First-principles data

Calculations on an iron-on-nickel substitution (Fe_Ni) in half-Heusler NiZnSb (1 in 8) with DFT (PBE) (remark: doubtful: it includes the strain energy of another functional's geometry) yield a ΔE_sub of 1.04 eV. With DFT (PBEsol), we obtain for Ga substituting for Si (site 2 of 3) in Sn2Si3C5 (R3m) (1 in 9) a ΔE_sub of 1.66 eV. With PBE+D3(BJ), we obtain for an arsenic-on-germanium substitution (As_Ge) (site 2 of 6) in trigonal ordered Si0.5Ge0.5 (No. 156) (1 in 18) a ΔE_sub of 0.62 eV. Calculations on a cobalt-on-copper substitution (Co_Cu) in hexagonal AlCu (No. 187) (1 in 18) with LAK (remark: doubtful: it includes the strain energy of another functional's geometry) yield a ΔE_sub of -0.08 eV. With PET-OMat-S (machine-learned potential), we obtain for Cl substituting for S in a sheet of MoS2 (1 in 24) a ΔE_sub of 0.32 eV. Calculations on Ta substituting for Nb in Nb2CP (P63/mmc) (1 in 16) with DFT (r2SCAN) yield a ΔE_sub of 0.12 eV. Calculations on an arsenic-on-phosphorus substitution (As_P) in rhombohedral gallium phosphide (GaP) (No. 166) (under +0.75% of biaxial strain in the (0001) plane, 1 in 14) with SCAN (remark: doubtful: it includes the strain energy of another functional's geometry) yield a ΔE_sub of 0.22 eV. With SevenNet-0 (machine-learned potential), we obtain for a silicon-on-phosphorus substitution (Si_P) in tetragonal niobium phosphide (NbP) (No. 109) (1 in 18) a ΔE_sub of 0.96 eV.